crystal  symmetry  system  theory  E_vac − E_CBM (semilocal DFT) [eV]  VBM depth below vacuum (semi-local functional) [eV]
barium mercury sulfide BaHgS₂  Pmc2₁  (120) face  r²SCAN+rVV10  3.19  4.63